Simulation summary

ωB97X-D3(BJ) run on transition state of the gas-phase protolysis MoH2(EtCp)2 + HCOOH → MoH2(EtCp)(HCOO) + EtCpH, singlet path; EtCpH: 1-ethylcyclopentadiene finished: Mo-C distance (breaking bond) = 2.20 Å, Mo-C Mayer bond order (breaking bond) = 2.40, H-O distance (breaking bond) = 1.96 Å, H-O Mayer bond order (breaking bond) = 0.00, Mo-O distance (forming bond) = 2.97 Å, Mo-O Mayer bond order (forming bond) = 0.16
ωB97X-D3(BJ) run on gas-phase ligand exchange MoHCp(CO)3 + Zn(C2H5)2 → Mo(C2H5)Cp(CO)3 + ZnH(C2H5) finished: Mo-C distance (new bond in the first product) = 2.31 Å, Mo-C Mayer bond order (new bond in the first product) = 0.93, Hirshfeld charge on the Mo in the first product = 0.34 e, Zn-H distance (new bond in the second product) = 1.54 Å, Zn-H Mayer bond order (new bond in the second product) = 0.94, Hirshfeld charge on the Zn in the second product = 0.41 e
ωB97X-D3(BJ) run on gas-phase silylation reaction Mo(CH2CHCH2)4 + SiH4 → Mo(CH2CHCH2)3(SiH3) + CH3CHCH2 finished: Mo-C distance (reacting bond in the first reactant) = 2.29 Å, Mo-C Mayer bond order (reacting bond in the first reactant) = 1.93, Hirshfeld charge on the Mo in the first reactant = 0.48 e, H-Si distance (reacting bond in the second reactant) = 1.48 Å, H-Si Mayer bond order (reacting bond in the second reactant) = 0.96
ωB97X-D3(BJ) run on reactant complex of the gas-phase reaction MoH2Cp2 + Si(OCH3)(OSiH3)3 → MoH2(CH3O)Cp + Si(OSiH3)3(cyclo[CHCHCHCHCH]), singlet; second reactant: a molecular model of a methoxy group; surface modeled: silica finished: Mo-C distance (bond that the reaction breaks) = 2.23 Å, Mo-C Mayer bond order (bond that the reaction breaks) = 2.48, Si-O distance (bond that the reaction breaks) = 1.63 Å, Si-O Mayer bond order (bond that the reaction breaks) = 1.20, Mo-O distance (bond that the reaction forms) = 4.24 Å, Mo-O Mayer bond order (bond that the reaction forms) = 0.00